DFT results

Q: What does r²SCAN+U give for ScFe3O6 in Ia-3?
A: The net magnetic moment μ is 0.0 μB/atom.

Q: What does HSE06+D3 give for C2NF3 in R3m?
A: The net magnetic moment μ is 0.0 μB/atom.

Task: estimate the r²SCAN result for SrMg3In in R3m.
Answer: net magnetic moment μ 0.0 μB/atom

Q: What does r²SCAN give for NiIrCu in P4/nmm?
A: The net magnetic moment μ is 0.0 μB/atom.